VWO4 (space group Pnc2, orthorhombic) by r2SCAN+U → bulk modulus 221 GPa
Sc3AsSe2 (space group Immm, orthorhombic) by r²SCAN → formation energy -1.78 eV per atom
BePt4S5 (space group I-4m2, tetragonal) by r²SCAN → density 8.85 g/cm³, energy above competing phases 16 meV/atom, cohesive energy 4.79 eV/atom
InGa2Al2Sb5 (space group C2), (102) surface by r²SCAN → surface energy 0.57 J/m²
SnNb6Se8 (space group P-3, trigonal) by r²SCAN → density 7.07 g/cm³, energy above competing phases 60 meV/atom, cohesive energy 5.04 eV/atom, states at Fermi level 0.16 per eV per atom
Pr2Dy2Bi2O8BrCl (space group P4mm, tetragonal) by HSE06 (remark: 4f levels left out) → theoretical band gap 2.91 eV
Y2Bi4O8Te (space group P4/mmm, tetragonal) by r²SCAN → magnetic moment 0.00 μB per atom
nickel dichromate (NiCr2O7) (space group P63/m, hexagonal) by r2SCAN+U (remark: the magnetic order is undecided) → largest atomic moment 1.67 μB, magnetisation 0.00 T, lead of parallel spins over the best other order 0.0 meV per magnetic atom
ZrSnS (space group P4/nmm, tetragonal), (101) surface by r2SCAN+rVV10 → work function 4.69 eV
Y3RuO6 (space group R-3) by Boltzmann equation in r2SCAN (remark: without scattering by spins) → ratio of the best direction's lattice thermal conductivity to the worst's at 300 K by the Boltzmann equation in r2SCAN 1.34, lattice thermal conductivity in its worst direction at 300 K by the Boltzmann equation in r2SCAN 6.23 W/(m K), mean lattice thermal conductivity at 300 K by the Boltzmann equation in r2SCAN 7.64 W/(m K)
NiCo2(PO4)2 (space group C2/m) by r2SCAN+U → volume 9.8 Å³ per atom
Bi2Ge2O7 (space group Fd-3m, cubic) by HSE06, of the electrons alone, at long wavelengths → birefringence 0.000, refractive index 2.286
Al4Si (space group R-3m) by r²SCAN → bulk modulus 92 GPa
CuHgZnGaTe4 (space group I-4, tetragonal) by HSE06 → theoretical least direct gap 0.97 eV
PbSc3Te6 (space group R-3) by r²SCAN → volume 32.1 Å³ per atom
LiPt5Cu2Zn2H2 (space group P4/mmm, tetragonal) by PBEsol → magnetic moment 0.00 μB per atom
Li4Cu2TaVS8 (space group P-4m2), temperature: 300 by Boltzmann equation in r2SCAN → mean lattice thermal conductivity at 300 K by the Boltzmann equation in r2SCAN 4.24 W/(m K), lattice thermal conductivity in r2SCAN at 300 K in the worst direction 2.42 W/(m K), ratio of the lattice thermal conductivity in r2SCAN at 300 K in the best direction to that in the worst 3.2, mean width of the phonons, as a share of their frequency, in r2SCAN at 300 K 4.4 %, share of the lattice thermal conductivity that is tunnelling between modes at 300 K by the Boltzmann equation in r2SCAN 3.28 %
Ca2HgGe (space group Fm-3m, cubic) by r²SCAN → shear modulus 33 GPa, Young's modulus 80 GPa
Cs5NiO4 (space group P21/c) by r2SCAN+U → density 4.48 g/cm³, energy above competing phases 43 meV/atom
RhInP (space group F-43m, cubic) by r²SCAN → volume 18.2 Å³ per atom
K4MgBi2 (space group R-3m, rhombohedral) by r²SCAN → volume 47.8 Å³ per atom
Pb4HfSn2TeO13 (space group P21), (010) surface by r²SCAN → surface energy 1.08 J/m²
Cd5OS4 (space group I-4m2, tetragonal) by AMSET without the carriers' screening of phonons (r2SCAN's bands fitted to HSE06's, with spin-orbit coupling) → mobility of holes at 600 K by AMSET 4 cm²/(V s), peak power factor with holes at 600 K by AMSET 7.6 μW/(cm K²), Seebeck coefficient with 10¹⁹ holes per cm³ at 600 K by AMSET 497 μV/K, peak figure of merit with holes at 600 K for an assumed lattice 0.35, mobility of holes at 600 K by AMSET along the second-best axis 5 cm²/(V s), rate at which polar phonons scatter holes in the pure crystal at 600 K 287.0 per ps
Li2Ba2(SO4)3 (space group P213, cubic) by HSE06 → formation energy -2.12 eV per atom